Calculated properties

Calculations on KBrCl2 in P21/c with r²SCAN+rVV10 yield a mean Bader basin volume (K) of 20.8 Å³, a mean Bader basin volume (Br) of 33.0 Å³ and a mean Bader basin volume (Cl) of 31.3 Å³.
With r²SCAN, we obtain for Na2LuMoO4(PO4) in Ibca a mean Bader basin volume (Na) of 9.7 Å³, a mean Bader basin volume (Lu) of 11.2 Å³, a mean Bader basin volume (Mo) of 11.2 Å³, a mean Bader basin volume (P) of 2.7 Å³ and a mean Bader basin volume (O) of 17.0 Å³.
Calculations on SrFeGaP in P4/nmm with r²SCAN yield a mean Bader basin volume (Sr) of 20.0 Å³, a mean Bader basin volume (Fe) of 11.8 Å³, a mean Bader basin volume (Ga) of 27.9 Å³ and a mean Bader basin volume (P) of 24.5 Å³.
Calculations on La6FeAl2 in P-62m with r²SCAN yield a mean Bader basin volume (La) of 28.8 Å³, a mean Bader basin volume (Fe) of 29.4 Å³ and a mean Bader basin volume (Al) of 36.3 Å³.
Calculations on KZn(BH4)3 in R3 with r²SCAN yield a mean Bader basin volume (K) of 22.5 Å³, a mean Bader basin volume (Zn) of 12.7 Å³, a mean Bader basin volume (B) of 4.0 Å³ and a mean Bader basin volume (H) of 11.2 Å³.
With r²SCAN+rVV10, we obtain for C6H2Cl4InN2S4 in Cmcm a mean Bader basin volume (In) of 13.8 Å³, a mean Bader basin volume (C) of 10.2 Å³, a mean Bader basin volume (N) of 13.4 Å³, a mean Bader basin volume (H) of 5.0 Å³, a mean Bader basin volume (S) of 19.4 Å³ and a mean Bader basin volume (Cl) of 31.7 Å³.
Calculations on Hf2NiP in P21/m with r²SCAN yield a mean Bader basin volume (Hf) of 14.2 Å³, a mean Bader basin volume (Ni) of 16.8 Å³ and a mean Bader basin volume (P) of 19.2 Å³.
Calculations on C13H16AgBrN2 in P-1 with r²SCAN+rVV10 yield a mean Bader basin volume (Ag) of 25.2 Å³, a mean Bader basin volume (C) of 10.3 Å³, a mean Bader basin volume (N) of 11.0 Å³, a mean Bader basin volume (H) of 6.7 Å³ and a mean Bader basin volume (Br) of 37.6 Å³.
Calculations on Pd8Pt2Sb in C2/m with r²SCAN yield a mean Bader basin volume (Pd) of 14.9 Å³, a mean Bader basin volume (Pt) of 16.9 Å³ and a mean Bader basin volume (Sb) of 16.2 Å³.
With r²SCAN, we obtain for Ti3S4 in Cmmm a mean Bader basin volume (Ti) of 9.6 Å³ and a mean Bader basin volume (S) of 22.8 Å³.
With r²SCAN, we obtain for BaAu4Sn in C2/m a mean Bader basin volume (Ba) of 26.2 Å³, a mean Bader basin volume (Au) of 24.0 Å³ and a mean Bader basin volume (Sn) of 22.6 Å³.
With r²SCAN, we obtain for CaMg8Rh4 in I4/mmm a mean Bader basin volume (Ca) of 14.8 Å³, a mean Bader basin volume (Mg) of 8.0 Å³ and a mean Bader basin volume (Rh) of 40.3 Å³.
Calculations on Mg2NiCu4Zn in P4/mmm with r²SCAN yield a mean Bader basin volume (Mg) of 5.2 Å³, a mean Bader basin volume (Ni) of 15.1 Å³, a mean Bader basin volume (Cu) of 15.8 Å³ and a mean Bader basin volume (Zn) of 15.6 Å³.
Calculations on La2Mg16Ag in R3m with r²SCAN yield a mean Bader basin volume (La) of 30.5 Å³, a mean Bader basin volume (Mg) of 14.9 Å³ and a mean Bader basin volume (Ag) of 39.8 Å³.
With r²SCAN, we obtain for La2Zn3In3 in Pmmm a mean Bader basin volume (La) of 23.5 Å³, a mean Bader basin volume (Zn) of 22.7 Å³ and a mean Bader basin volume (In) of 27.1 Å³.
Calculations on Cu2MgO4 in R3m with r²SCAN yield a mean Bader basin volume (Cu) of 8.3 Å³, a mean Bader basin volume (Mg) of 4.7 Å³ and a mean Bader basin volume (O) of 12.3 Å³.
With r²SCAN, we obtain for Rh14CuZn in P4/mmm a mean Bader basin volume (Rh) of 14.1 Å³, a mean Bader basin volume (Cu) of 10.6 Å³ and a mean Bader basin volume (Zn) of 10.3 Å³.
Calculations on Y3PdZn8 in R3m with r²SCAN yield a mean Bader basin volume (Y) of 16.1 Å³, a mean Bader basin volume (Pd) of 22.3 Å³ and a mean Bader basin volume (Zn) of 17.6 Å³.
Calculations on SrAlSi2 in P-3m1 with r²SCAN yield a mean Bader basin volume (Sr) of 19.6 Å³, a mean Bader basin volume (Al) of 8.2 Å³ and a mean Bader basin volume (Si) of 31.9 Å³.
With r²SCAN, we obtain for LaPdCuGa2 in I-4m2 a mean Bader basin volume (La) of 22.2 Å³, a mean Bader basin volume (Pd) of 21.2 Å³, a mean Bader basin volume (Cu) of 16.6 Å³ and a mean Bader basin volume (Ga) of 17.9 Å³.
With r²SCAN, we obtain for CuMnGaSe3 in Cm a mean Bader basin volume (Cu) of 15.3 Å³, a mean Bader basin volume (Mn) of 15.3 Å³, a mean Bader basin volume (Ga) of 14.9 Å³ and a mean Bader basin volume (Se) of 30.5 Å³.
With r²SCAN, we obtain for Pd3PtSn in Pnma a mean Bader basin volume (Pd) of 15.5 Å³, a mean Bader basin volume (Pt) of 17.6 Å³ and a mean Bader basin volume (Sn) of 15.0 Å³.
With r²SCAN, we obtain for La2Cu2In in P4/mbm a mean Bader basin volume (La) of 23.7 Å³, a mean Bader basin volume (Cu) of 21.3 Å³ and a mean Bader basin volume (In) of 31.4 Å³.
Calculations on rhombohedral CuTi2S4 with r²SCAN yield a mean Bader basin volume (Cu) of 12.8 Å³, a mean Bader basin volume (Ti) of 9.2 Å³ and a mean Bader basin volume (S) of 23.0 Å³.
Calculations on Au2GaBi in C2/m with r²SCAN yield a mean Bader basin volume (Au) of 23.8 Å³, a mean Bader basin volume (Ga) of 14.0 Å³ and a mean Bader basin volume (Bi) of 25.1 Å³.
With r²SCAN+U, we obtain for ordered Sr2.5Ca1.5Co3FeO12 in P1 a mean Bader basin volume (Sr) of 14.9 Å³, a mean Bader basin volume (Ca) of 11.6 Å³, a mean Bader basin volume (Co) of 6.9 Å³, a mean Bader basin volume (Fe) of 6.6 Å³ and a mean Bader basin volume (O) of 11.8 Å³.
Calculations on 4Hc-TaSe2 in P63mc with r²SCAN+rVV10 yield a mean Bader basin volume (Ta) of 13.9 Å³ and a mean Bader basin volume (Se) of 26.5 Å³.
Calculations on CeNpAsO in P21 with r²SCAN+rVV10 yield a mean Bader basin volume (Ce) of 21.7 Å³, a mean Bader basin volume (Np) of 27.4 Å³, a mean Bader basin volume (As) of 32.5 Å³ and a mean Bader basin volume (O) of 14.2 Å³.
With r²SCAN, we obtain for RaSrO2 in R-3m a mean Bader basin volume (Ra) of 27.2 Å³, a mean Bader basin volume (Sr) of 17.8 Å³ and a mean Bader basin volume (O) of 17.8 Å³.
Calculations on MgMoRh6 in P4/mmm with r²SCAN yield a mean Bader basin volume (Mg) of 5.0 Å³, a mean Bader basin volume (Mo) of 12.2 Å³ and a mean Bader basin volume (Rh) of 16.0 Å³.
Calculations on PtIn2 in C2/m with r²SCAN yield a mean Bader basin volume (Pt) of 23.3 Å³ and a mean Bader basin volume (In) of 19.7 Å³.
With r²SCAN, we obtain for Rh3Pt4Zn2 in C2/m a mean Bader basin volume (Rh) of 14.3 Å³, a mean Bader basin volume (Pt) of 16.6 Å³ and a mean Bader basin volume (Zn) of 10.0 Å³.